First-principles data

compound	system	functional	remark	result
*CH2CC + *O → *CHCC + *OH on Mo(111)	-	harmonic transition-state theory on r2SCAN+rVV10//rev-vdW-DF2	the same calculation in rev-vdW-DF2 missed its lab check on barriers	log10(kf/s⁻¹) at 200 °C, per site at unit coverages 0.5; log10(kf/s⁻¹) at 300 °C, per site at unit coverages 2.7; log10(kf/s⁻¹) at 400 °C, per site at unit coverages 4.2; lg(k_rev/s⁻¹) at 300 °C, site-normalised, unit coverages 6.5
reaction Ru(PhEt)(chd)* + O* → Ru(cyclo[C(CHCH3)CHCHCHCHCH])(chd)* + OH* on Ru(0001) precovered with 5.0 O per nm²	1.59 nm² cell, PhEt: ethylbenzene, chd: 1,3-cyclohexadiene	harmonic transition-state theory on r2SCAN+rVV10//rev-vdW-DF2	the same calculation in rev-vdW-DF2 missed its lab check on clean surfaces' barriers; may be too fast, as any rise to the separated fragments isn't counted	log10(kf/s⁻¹) at 200 °C, per site at unit coverages -2.0; log10(kf/s⁻¹) at 300 °C, per site at unit coverages 0.8; log10(kf/s⁻¹) at 400 °C, per site at unit coverages 2.7